one Au atom on suspended single-layer 1H-MoSe2 with two vertically aligned Se vacancies, one per face, where it lands, in a periodic sheet of 79 atoms; r²SCAN+rVV10; highest occupied eigenvalue aligned to the electrostatic vacuum potential on the atom's side -4.79 eV; LUMO energy referenced to vacuum at the atom-bearing face -4.18 eV
the gas-phase ion-pair formation e⁻ + BMe(NMe3) → B(NMe3)⁺ + CH3⁻ + e⁻; ωB97M-V//ωB97X-D3(BJ) (remark: not checked against measurements); thermochemical threshold E_th(0 K) 8.65 eV
the gas-phase dissociative ionization e⁻ + NiCl2(NMe3) → NiCl(NMe3)⁺ + Cl + 2 e⁻; r²SCAN-D4//ωB97X-D3(BJ) (remark: not checked against measurements); thermochemical threshold E_th(0 K) 10.83 eV
CN adsorbed on Rh(111) already carrying 6.0 N adatoms per square nanometre, 1.01 nm² cell; r²SCAN+rVV10//rev-vdW-DF2 (remark: the same calculation in rev-vdW-DF2 missed its lab check on clean surfaces; the layer has a lower arrangement that the search missed; the slab's lower magnetic state isn't used); formation energy (gas-phase references: CH4, NH3, H2) 2.89 eV; shift in adsorption energy vs. the clean surface (positive if weaker) 0.57 eV
single gas-phase pair of neutral Ne and Na atoms, lowest electronic state found, head-on collision, by centre-of-mass energy; scalar-relativistic r²SCAN (remark: not checked against measurements); distance of closest approach at 1 eV 1.750 Å; distance of closest approach at 3 eV 1.508 Å; distance of closest approach at 10 eV 1.257 Å; distance of closest approach at 30 eV 1.032 Å; distance of closest approach at 100 eV 0.745 Å; distance of closest approach at 300 eV 0.4976 Å
amorphous SiO2 film surface with an areal OH density of 4.1/nm², 1-hexene adsorbed, 1.45 nm² cell; r²SCAN+rVV10 (remark: one patch of a glass that a learned potential made; the slab has a lower form); dipole moment change per cell upon adsorption (positive end outward = positive) 0.17 e Å; zero-point energy correction to the adsorption energy 0.04 eV; harmonic adsorption entropy at 250 °C and 1 bar -176 J/(mol K)
one Cu atom on free-standing pristine monolayer 1H-MoTe2; r²SCAN+rVV10 (remark: not checked against measurements); energy barrier for passing through the monolayer from its lowest-energy site 0.97 eV
monoclinic IGZO [P2/m, #10], nitrogen–nitrogen defect pair (N_O–N_O), Ga and Zn ordered in rows, charge +3, spin 1/2, on the O site with 2 Ga and 2 Zn at a mean 1.99 Å and the O site with 1 Ga and 3 In at a mean 2.15 Å, about Cs symmetry, nucleus: In with 5 O at 2.09 to 2.19 Å, 2.96 Å from the atom with the most spin, mean of 2 alike; DFT-HSE06; e²Qq/h of ¹¹⁵In 255 MHz; quadrupole asymmetry parameter 0.67; Voronoi atomic spin population ρ 0.005 electrons; local p-channel spin population (PAW-sphere projection) 0.001 electrons; atomic d spin population ρ_d (PAW sphere) 0.001 electrons
an isolated pair of neutral B and Tc atoms, lowest electronic state found, relative to the separate atoms; scalar-relativistic PBE0 (remark: not checked against measurements); energy relative to the separated atoms at R = 0.125 Å 9914.3 eV; energy relative to the separated atoms at R = 0.15 Å 7165.1 eV; energy relative to the separated atoms at R = 0.2 Å 4203.3 eV; energy relative to the separated atoms at R = 0.25 Å 2720.0 eV; energy relative to the separated atoms at R = 0.3 Å 1815.1 eV; energy relative to the separated atoms at R = 0.35 Å 1238.8 eV
O vacancy near an interface of the HfO2/SiO2/Si(001) stack, 0.1 Å into the amorphous SiO2 from interface 1, the upper (001) face of Si against SiO2, at a site bonded to 2 Si; HISS (remark: one site in one model; the same calculation in HSE06 missed its lab check); effective electron correlation energy, U_eff, of the defect in charge state -1 -1.61 eV
amorphous In-Ga-Zn-O (In:Ga:Zn = 1:3:6), In atom (bonded to 6 O; to 5 O without the defect; 2.68 Å from the defect) at interstitial H (charge -1; as a hydroxyl; nearest metals Zn at 2.5 Å, Zn at 2.6 Å, In at 2.7 Å, Ga at 3.0 Å and Zn at 3.0 Å); HSE06 on r²SCAN geometries (remark: such values missed their lab check, which had only other elements; a learned potential made the glass; it may ionize in a larger cell; metals trap two of the electrons, and in HSE06 such forms are almost never as stable as charge +1; includes a lasting rearrangement of the glass); C_Q (e²qQ/h) of ¹¹⁵In -207 MHz
zincblende aluminum arsenide [F-43m, #216], tantalum substituting for aluminum (Ta_Al), neutral, 2 unpaired electrons, 1e20 defects/cm³; PBEsol (partly with r²SCAN force constants) + T-matrix and Boltzmann transport (remark: the same calculation in r2SCAN missed its lab check; leaves out scattering by the defect's spin or reorientation); ⟨τ_ph-def⁻¹⟩ at 0.5 THz (IFC perturbation only) 0.022 ns⁻¹; ⟨τ_ph-def⁻¹⟩ at 1 THz (IFC perturbation only) 0.44 ns⁻¹; ⟨τ_ph-def⁻¹⟩ at 1.5 THz (IFC perturbation only) 3.2 ns⁻¹; ⟨τ_ph-def⁻¹⟩ at 2 THz (IFC perturbation only) 24 ns⁻¹; ⟨τ_ph-def⁻¹⟩ at 3 THz (IFC perturbation only) 46 ns⁻¹; ⟨τ_ph-def⁻¹⟩ at 4 THz (IFC perturbation only) 39 ns⁻¹
gas-phase dissociative electron attachment e⁻ + SiCl3(NHMe) → SiCl2(NHMe) + Cl⁻; ωB97M-V//ωB97X-D3(BJ) (remark: not checked against measurements); thermochemical threshold E_th(0 K) 1.25 eV
an isolated pair of neutral C and Co atoms, lowest electronic state found, relative to the separate atoms; scalar-relativistic MP2 (remark: not checked against measurements); energy relative to the separated atoms at R = 0.8 Å 45.98 eV; energy relative to the separated atoms at R = 0.9 Å 22.66 eV
bare NiSi(010), in the setting Pnma, whose b is the shortest axis versus amorphous SiO2 with 4.1 OH per nm², initial uptake of tricarbonyl(trimethylenemethane)ruthenium after the inhibitor aniline (100 Pa; a layer with a one-molecule gap in each cell wherever it stays), precursor at 10 Pa; transition-state theory on r²SCAN+rVV10 (no better than guessing on published processes) (remark: this method missed its lab check on sticking probabilities; first steps on ideal surfaces, not a film's selectivity; one patch of a glass that a learned potential made; the reference surface relaxed to a lower form; the slab has a lower form; this approach missed its lab check on selectivity; uptake on NiSi(010) is rough); log10 of the uptake rate ratio, NiSi(010) versus SiO2, 150 °C 0.9
CH3CH2CH3 adsorbed on Si-terminated TiSi(210) (axes b < c < a); optB88-vdW//rev-vdW-DF2 (remark: the same calculation in rev-vdW-DF2 missed its lab check on binding energies); G_ads (harmonic), 10 Pa, 200 °C 0.63 eV; G_ads (harmonic), 10 Pa, 300 °C 0.85 eV; G_ads (harmonic), 10 Pa, 400 °C 1.07 eV